- elpasolite Rb2KCuF6: r2SCAN net magnetization 0.0 μB/atom
- V12CrSn3 in Pmmm: r2SCAN net magnetization 0.0 μB/atom
- monoclinic Mn2GeCl6 in C2/m: r²SCAN+U+rVV10 net magnetization 0.0 μB/atom
- orthorhombic Mn3SiC in Cmcm: r2SCAN net magnetization 1.5 μB/atom